Calculated properties

We ran MACE-MPA-0 (machine-learned potential) on LiAgAu2 (F222) and found that its formation energy referenced to the I4/mmm phases of LiAg3 and LiAu3 is -33.48 meV per atom.